Calculated properties

| Crystal | Space group | Case | Functional | Remark | Defect formation enthalpy ΔHf [eV] |
|---|---|---|---|---|---|
| IrCo7 | No. 225 | neutral Ir-on-Co antisite (Ir(Co)) (next to 12 Co), Ir-rich case, periodic cell with 32 atoms | HSE06 | doubtful: it includes the strain energy of another functional's geometry | 0.32 |